Bi1 Pd1 Se3 Y1 (space group Cmcm, No. 63)
functional: r²SCAN+rVV10
plasma frequency: 0.58 eV
rms band velocity at the Fermi level: 2.77 ×10⁵ m/s
electrical resistivity times electron MFP: 432 ×10⁻¹⁶ Ω m²
smallest principal plasma frequency: 0.42 eV
highest plasma frequency ωp in any direction: 0.67 eV
product of bulk resistivity and mean free path (ρ0λ) along the optimal axis: 316 ×10⁻¹⁶ Ω m²

Sc3Cu4Zn2 (space group C2/m)
functional: DFT-r2SCAN
plasma frequency: 3.72 eV
rms band velocity at the Fermi level: 3.62 ×10⁵ m/s
electrical resistivity times electron MFP: 14.2 ×10⁻¹⁶ Ω m²
smallest principal plasma frequency: 2.82 eV
highest plasma frequency ωp in any direction: 4.42 eV
product of bulk resistivity and mean free path (ρ0λ) along the optimal axis: 11.0 ×10⁻¹⁶ Ω m²

Au2 Si2 Sr1 (space group I4/mmm, No. 139)
functional: DFT-r2SCAN
plasma frequency: 6.50 eV
rms band velocity at the Fermi level: 8.96 ×10⁵ m/s
electrical resistivity times electron MFP: 10.9 ×10⁻¹⁶ Ω m²
smallest principal plasma frequency: 4.55 eV
highest plasma frequency ωp in any direction: 7.28 eV
product of bulk resistivity and mean free path (ρ0λ) along the optimal axis: 8.92 ×10⁻¹⁶ Ω m²

Cu1 Nb1 Zr2 (space group P4/mmm, No. 123)
functional: DFT-r2SCAN
plasma frequency: 5.07 eV
rms band velocity at the Fermi level: 4.30 ×10⁵ m/s
electrical resistivity times electron MFP: 8.64 ×10⁻¹⁶ Ω m²
smallest principal plasma frequency: 4.44 eV
highest plasma frequency ωp in any direction: 5.36 eV
product of bulk resistivity and mean free path (ρ0λ) along the optimal axis: 7.59 ×10⁻¹⁶ Ω m²

La3RuGa2 (space group Pnma)
functional: DFT-r2SCAN
plasma frequency: 1.90 eV
rms band velocity at the Fermi level: 1.94 ×10⁵ m/s
electrical resistivity times electron MFP: 28.3 ×10⁻¹⁶ Ω m²
smallest principal plasma frequency: 1.70 eV
highest plasma frequency ωp in any direction: 2.16 eV
product of bulk resistivity and mean free path (ρ0λ) along the optimal axis: 22.6 ×10⁻¹⁶ Ω m²

C6 Sc1 Ta5 (space group C2/m, No. 12)
functional: DFT-r2SCAN
plasma frequency: 5.67 eV
rms band velocity at the Fermi level: 7.45 ×10⁵ m/s
electrical resistivity times electron MFP: 12.0 ×10⁻¹⁶ Ω m²
smallest principal plasma frequency: 5.19 eV
highest plasma frequency ωp in any direction: 6.27 eV
product of bulk resistivity and mean free path (ρ0λ) along the optimal axis: 10.0 ×10⁻¹⁶ Ω m²

MgCu5Au6 (space group Immm)
functional: DFT-r2SCAN
plasma frequency: 7.87 eV
rms band velocity at the Fermi level: 11.1 ×10⁵ m/s
electrical resistivity times electron MFP: 9.07 ×10⁻¹⁶ Ω m²
smallest principal plasma frequency: 7.51 eV
highest plasma frequency ωp in any direction: 8.15 eV
product of bulk resistivity and mean free path (ρ0λ) along the optimal axis: 8.46 ×10⁻¹⁶ Ω m²

Ag1 Pt4 Sn3 Sr2 (space group P-4m2, No. 115)
functional: DFT-r2SCAN
plasma frequency: 4.69 eV
rms band velocity at the Fermi level: 6.66 ×10⁵ m/s
electrical resistivity times electron MFP: 15.2 ×10⁻¹⁶ Ω m²
smallest principal plasma frequency: 3.71 eV
highest plasma frequency ωp in any direction: 5.11 eV
product of bulk resistivity and mean free path (ρ0λ) along the optimal axis: 12.6 ×10⁻¹⁶ Ω m²